Computed values

crystal & space group & method & remark & result \\
\hline
PdTeSe4 & P2/m & PBEsol & doubtful: the cell and its end members may not have kept one structure & PdTe5–PdSe5 mixing energy (P2/m endmembers as reference) -14.52 meV atom⁻¹ \\
BAlIn2N3P & Amm2 & r²SCAN & - & atomic volume 13.3 A^3/atom \\